First-principles data

formula & symmetry & functional & energy of formation [eV per atom] \\
\hline
Al$_{5}$Ni$_{2}$Sc & Immm, No. 71 & DFT (r2SCAN) & -0.51 \\
BaCuMnS3 & Cmcm & DFT (r2SCAN) & -1.26 \\